At the r2SCAN with HSE06 band edges level, Bi at the Ti position (BiTi) in rutile (TiO2) (remark: such peaks were too low in GaN; this method missed its lab check on levels) shows a PL peak position for radiative electron capture by the 0 charge state of 0.99 eV. At the RPBE//rev-vdW-DF2 level, the decomposition of surface-bound (CH3)3CNH2 to surface-bound CH3C(CH2)(CH3)NH2 and hydrogen adatom on Rh(111) (remark: not checked against measurements) shows an energy of reaction with all species adsorbed separately of 0.28 eV. At the r²SCAN level, 30° Shockley partial dislocation with an Ni interstitial in Si (space group Fd-3m) (Burgers vector 1/6⟨112⟩, line along ⟨110⟩, glide plane (111), core structure: glide set, with its core atoms paired along the line, one defect per 15.4 Å of line) (remark: this method missed its lab check) shows a binding energy to the dislocation (positive = attractive) at a Fermi level 0.14 eV above the VBM of 0.64 eV and a binding energy to the dislocation (positive = attractive) at a Fermi level 0.73 eV above the VBM of 0.64 eV. At the LAK + Landauer transport level, the hcp Ru (11-21)[1-100] symmetrical tilt grain boundary containing Si (on Ru sites, solute coverage 4.77 atoms/nm²) (remark: the same calculation in r2SCAN missed its lab check on pure metals' clean boundaries; the solute changed the boundary's structure; may not be converged) shows a Δγ_GB (specific resistance change from the clean GB) of 0.3 fΩ m², a specific resistance of 0.698 fΩ m², a mean reflection coefficient for electrons of 52.4 % and a ballistic Landauer conductance per unit area of 0.7505 ×10¹⁵ S/m². At the r2SCAN+rVV10//rev-vdW-DF2 level, the reaction Mo(CH2CHCH2)Cp(CO)2* → MoCp(CO)2* + CH2CHCH2* on Mo(110) precovered with 11.4 H per nm² (1.75 nm² cell) (remark: the same calculation in rev-vdW-DF2 missed its lab check on clean surfaces' barriers; an adsorbed state may be short-lived; the path may rise further; only an estimate, as no saddle converged) shows an activation energy (E_a) relative to the adsorbed reactant state of 0.30 eV. According to HSE06, a Si dangling bond back-bonded to three O atoms near the interface of SiO2 on Si0.5Ge0.5(001) strained to Si (3.6 Å into the amorphous SiO2 from interface 2, total charge 0, reaction: Si• + H2O → Si-OH + H) (remark: one path at one site in one model; an end point may not be fully relaxed; the path dips below its end; not checked against measurements) has an energy change from the isolated neutral dangling bond and gaseous H2O to the final state of -0.47 eV. According to r2SCAN+rVV10//rev-vdW-DF2, the reaction H2O* → OH* + H* on Si-terminated TaSi2(10-12) (remark: the same calculation in rev-vdW-DF2 missed its lab check; the surface itself rearranges) has an activation energy (E_a) relative to the adsorbed reactant state of 0.41 eV and a saddle-point energy with respect to the gaseous reactant of -0.12 eV. According to r2SCAN+rVV10, the reaction Si-O + HF → Si-F + H-O of one molecule with one Si-O bond in densified amorphous SiO2 (at one 1.65 Å bond picked for a low transition state, with the attacked Si bonded to 4 O, and the leaving O to 2 Si at an angle of 124° to the bond) (remark: barely checked against measurements; the glass is a bond-switching model; probably about 0.2 eV too low, to judge by coupled cluster on molecules) has a saddle-point energy (isolated molecule + pristine glass taken as zero) of 0.30 eV and an activation energy E_a from the lowest-energy pre-reaction state at the bond of 0.40 eV. According to ωB97X-D3(BJ), gaseous C3F3⁻ (singlet, anion of: trifluoropropargyl radical) has a lowest net atomic charge on F from Hirshfeld population analysis of -0.19 e, a most positive F net atomic charge by Hirshfeld partitioning of -0.14 e, a lowest net atomic charge on C from Hirshfeld population analysis of -0.29 e and a most positive C net atomic charge by Hirshfeld partitioning of 0.03 e. According to r2SCAN with semicore states, an O atom (bonded to 1 In, 1 Ga and 1 Zn at 1.83 to 2.13 Å) in a-InGaZnO4 at a low density of 5.53 g/cm³ (quenched, defect-free, sample ID 2) (remark: such values missed their lab check; a learned potential made the glass) has a nuclear quadrupole coupling constant C_Q of ¹⁷O of 4.84 MHz. According to r²SCAN, interstitial N next to interstitial N in wurtzite AlN (space group P63mc) (charge -2) has a N Bader charge (mean of 2 atoms, 1.3 Å from defect centre) of -1.60 e, a Bader partial charge q on one aluminum atom lying 1.4 Å from the defect center of 2.41 e, a Bader partial charge q on one nitrogen atom lying 1.7 Å from the defect center of -1.65 e, a Bader partial charge q on one aluminum atom lying 1.9 Å from the defect center of 2.39 e, a Bader partial charge q on one aluminum atom lying 2.6 Å from the defect center of 2.42 e and a N Bader charge (mean of 2 atoms, 2.6 Å from defect centre) of -2.40 e. At the ωB97X-V level, the transition state of the gas-phase reaction MoOCl4 + Si(NH2)(OSiH3)3 → Mo(OSi(OSiH3)3)(NH2)Cl4 (singlet path; second reactant: a molecular model of an amino group on oxide; surface modeled: silicon oxynitride) shows a length of the breaking Si–N bond of 2.20 Å, an order of the breaking silicon-nitrogen bond from Mayer analysis of 0.45, a bond-forming Mo···N distance of 2.08 Å, a Mayer bond order of the incipient Mo···N bond of 0.91, a bond-forming Si···O distance of 1.76 Å and a Mayer bond order of the incipient Si···O bond of 0.75. At the LAK + Boltzmann transport with a constant mean free path level, KCu4Sb2 (space group R-3m) (r²SCAN geometry) (remark: not checked against measurements) shows an orbital magnetoresistance with the field perpendicular to the current (three-axis average, field × mean free path = 100 T nm) of 1.3 %, an orbital magnetoresistance with the field perpendicular to the current (three-axis average, field × mean free path = 1000 T nm) of 46 %, a longitudinal orbital magnetoresistance Δρ/ρ at Bℓ = 100 T nm, averaged over three axes of 1.1 % and a longitudinal orbital magnetoresistance Δρ/ρ at Bℓ = 1000 T nm, averaged over three axes of 13 %. According to r²SCAN, wz-GaN with a cation-site Gd concentration of 8.33% ((0001) growth plane, -1% biaxial strain, one quasi-random Ga44Gd4N48 simulation cell, free of domain walls) (remark: not checked against measurements) has a piezoelectric coefficient e33 of 0.81 C/m2, a piezoelectric coefficient e31 of -0.54 C/m2, a piezoelectric coefficient e15 of -0.35 C/m2 and an effective piezoelectric stress coefficient e31,f of a clamped film of -0.80 C/m2. According to rev-vdW-DF2, solid Sc(C5HMe4)2(allyl) (C5HMe4 has SMILES Cc1c(C)c(C)[cH-]c1C) (molecular crystal, space group P21/c, 4 formula units per primitive cell) (remark: this method missed its lab check on differences between like compounds; this functional's sublimation energies depend on the pseudopotentials) has a static sublimation energy without vibrational contributions of 128.8 kJ mol⁻¹, a heat of sublimation at 298 K (approximated as static energy − 2RT) of 123.8 kJ mol⁻¹, a static sublimation energy without molecular relaxation of 137.5 kJ mol⁻¹ and a single-molecule energy change on optimisation in vacuo from the solid-state geometry of -8.7 kJ mol⁻¹. According to ωB97M-V//ωB97X-D3(BJ), gaseous (CH3)3CNNH2 (remark: not checked against measurements) has an electron affinity E(optimized neutral) − E(optimized anion) of 0.02 eV.